Computed values

According to HISS, tetragonal KAuC$_{2}$ [P4$_{2}$/mmc] ((001) plane strained biaxially by +2.4%, remaining dimensions unchanged) has a calculated minimum direct band gap of 3.464 eV.